Calculated properties

formula  symmetry  case  method  remark  result  experiment
VTe2  P63mc  at 2 GPa  rev-vdW-DF2  -  change in volume -5.572 %  -
TaSrNO₂  P4mm  -  SCAN  -  hole mass (harmonic mean over directions) 0.549 m_e  -
Zn₂Au₂Pb₃P₄  P3̄m1  applied [112̄0]–[0001] shear of +2.4%  r²SCAN  -  density of states within about 0.4 eV of the Fermi level 0.179 states/eV per atom; energy relative to the unstrained cell 1.186 meV/atom; shear stress 0.724 GPa  -
Zn₂Fe  Pnma  -  DFT-LDA  -  density of states within about 0.4 eV of the Fermi level 0.573 states/eV per atom; spin polarisation near the Fermi level -38.83 %; largest spin moment on one atom 2.185 μB  -
Pt₃ZrSr₂Sb₄  P4̄m2  biaxially strained by -2.4% in the (001) plane  TM  -  volume 23.3 Å³/atom  -
β-SnSe  Cmcm  -  r2SCAN+rVV10  doubtful: the gap is so narrow that the bands may be inverted  hole mass (harmonic mean over directions) 0.099 m_e  SnSe (orthorhombic, Pnma): hole mass = 0.15 m_e (density-of-states)
YAl2BN4  P2/m  -  MS0  -  electron effective mass 0.44 m_e  -
Sn₂NiLa  Cmcm  +1.6% equibiaxial strain in (001), other strain components zero  r²SCAN  -  mean distance to the nearest neighbour 2.765 Å; shortest distance from Ni to its first shell of neighbours 2.512 Å; longest distance from Ni to its first shell of neighbours 2.621 Å  -